DFT results

alpha-Al2O3 (R-3c), Mn on Al's site, charge +1, spin 3/2, about C3 symmetry, nucleus: Al with 6 O at 1.84 to 2.02 Å, 3.57 Å from the atom with the most spin, mean of 3 alike by DFT-HSE06 (remark: the isotropic part lacks core polarization) -> ²⁷Al isotropic hyperfine coupling constant 1.53 MHz, ²⁷Al anisotropic hyperfine constant b (A∥ = a + 2b) 0.56 MHz